r²SCAN predicts that PdSn (space group No. 191) (constrained to the AgSn lattice) has a calculated band gap Eg of 0.00 eV. In experiments on unstrained PdSn (B31, Pnma), the band gap is 0 eV (a metal, no gap).